compound, space group, system, theory, remark, result
wurtzite OZn, P6_3mc, "Au substitutional on Zn, 1E20 defects/cm3 of charge +1, Au relaxes away from the ideal site, phonon scattering by carriers not included", r²SCAN + T-matrix and Boltzmann transport, this method missed its lab check on dopants that give free carriers; the defect's scattering is probably a little low; sensitive to a small gap between the defect's levels, mean defect scattering rate of 1.5 THz phonons 21 ns⁻¹; mean defect scattering rate of 2 THz phonons 120 ns⁻¹; mean defect scattering rate of 3 THz phonons 53 ns⁻¹; mean defect scattering rate of 4 THz phonons 53 ns⁻¹
GaInO4Zn, R3m, "P substitutional on O, ordered cell, site: O (nearest neighbors 3 Ga, 1 Zn), charge state: -1, defect conc.: 1e20 cm^-3, carrier scattering excluded", r²SCAN + T-matrix and Boltzmann transport, "this method missed its lab check on dopants that give free carriers; the defect's scattering is probably a little low; the real, disordered material conducts heat much less well", mean defect scattering rate of 0.5 THz phonons 0.12 ns⁻¹; mean defect scattering rate of 1 THz phonons 2.6 ns⁻¹
TeZn, F-43m, "H substitutional on Te, 1×10²⁰ cm⁻³ defects in the +1 charge state, H displaced on relaxation into an interstitial–vacancy-like pair, without phonon–carrier scattering", r²SCAN + T-matrix and Boltzmann transport, this method missed its lab check on dopants that give free carriers; the defect's scattering is probably a little low, mean defect scattering rate of 0.5 THz phonons 0.72 ns⁻¹; mean defect scattering rate of 1 THz phonons 23 ns⁻¹; mean defect scattering rate of 1.5 THz phonons 78 ns⁻¹; mean defect scattering rate of 2 THz phonons 85 ns⁻¹
zinc-blende AsGa, F-43m, "C interstitial, charge q = 0, 2S = 2, n_def = 1×10²⁰ cm⁻³", HSE06 (partly with r²SCAN force constants) + T-matrix and Boltzmann transport, "the same calculation in r2SCAN missed its lab check; leaves out scattering by the defect's spin or reorientation; from a small supercell, whose images affect the defect strongly; rough, as an atom is too loosely held to be harmonic", mean defect scattering rate of 0.5 THz phonons 0.19 ns⁻¹; mean defect scattering rate of 1 THz phonons 0.68 ns⁻¹; mean defect scattering rate of 1.5 THz phonons 11 ns⁻¹; mean defect scattering rate of 2 THz phonons 52 ns⁻¹; mean defect scattering rate of 3 THz phonons 49 ns⁻¹; mean defect scattering rate of 4 THz phonons 5.0 ns⁻¹
zinc-blende InAs, F-43m, "V on In's site, neutral, 2 unpaired electrons, 1e20 defects/cm³", PBEsol (partly with r²SCAN force constants) + T-matrix and Boltzmann transport, the same calculation in r2SCAN missed its lab check; leaves out scattering by the defect's spin or reorientation; the host's gap nearly or wholly closes in this functional, mean defect scattering rate of 0.5 THz phonons 0.10 ns⁻¹; mean defect scattering rate of 1 THz phonons 3.7 ns⁻¹; mean defect scattering rate of 1.5 THz phonons 36 ns⁻¹; mean defect scattering rate of 2 THz phonons 54 ns⁻¹